Within HSE06, a substitutional Tc impurity at the Ga site in InGaZnO4 (IGZO) (space group P2/m, no. 10) (cation-ordered structure, total magnetic moment 1 μB for q = +3 and 2 μB for q = +2) (remark: such values missed their lab check) is found to have a full width at half maximum of the emission band at 0 K for electron capture at charge +3 of 0.50 eV.

The reaction O-[C5H13O2Si]* + MoO2Cl2 → O-MoOCl2(O[C5H13O2Si])* at a full inhibitor layer of trimethoxy(propyl)silane (bound by Si(nPr)(OMe)3 + H* → SiC5H13O2* + CH4O; 2.8 per nm²) on amorphous SiO2 with 4.1 OH/nm² (1.45 nm² cell) was studied in r²SCAN+rVV10 (remark: one patch of a glass that a learned potential made; the slab has a lower form), where its shorter of the two Si-O distances involved in the reaction at the transition state equals 1.84 Å, its longer forming-or-breaking Si-O distance at the TS equals 2.09 Å and its reacting Mo-O distance at the transition state equals 2.06 Å.